Computed values

r²SCAN+rVV10 predicts that a film of ZrNi$_3$(10$\bar{1}$0) [P6$_3$/mmc] on InGaP$_2$(100) [P$\bar{4}$m2] [zincblende (110)] (remark: this method failed a lab check: work of separation) has a work of separation of 2.81 J/m².
r²SCAN+rVV10 with HSE06 band edges predicts that the Zr$_5$Si$_3$(10$\bar{1}$0) [P6$_3$/mcm]/ZnS(110) [F$\bar{4}$3m] contact (remark: this method failed a lab check: a barrier's change between two metals on one substrate) has an electron barrier of 1.03 eV and a hole barrier of 2.37 eV.